compound; symmetry; system; method; result
CrAs2; P-6m2, no. 187; -; PBEsol; volume 16.7 A^3/atom
HfSSe; P63mc, no. 186; -; rVV10; lowest optical phonon frequency at Γ (imaginary shown as negative) 17.61 cm⁻¹
BaSr2CaSe4; Cmmm, no. 65; -; SCAN+rVV10; heat of formation -2.32 eV/atom
LaV2CoIr; Cmcm, no. 63; keeping the LaTi2CoIr lattice; r2SCAN; DOS within ~0.2 eV of EF 0.799 states/eV per atom